HSE06+D3 run on InSbTe4 (C2/m) finished: calculated band gap = 0.0 eV
HSEsol run on ZnAlON (#29) finished: calculated band gap = 3.7 eV
G0W0 with spin-orbit coupling run on Sc2GeTe4 (#12) finished: calculated band gap = 1.5 eV
HSE06 run on SnSe (tin selenide) (#107) finished: calculated band gap = 0.3 eV; vs measured: SnSe (orthorhombic distorted rocksalt): band gap 0.9 eV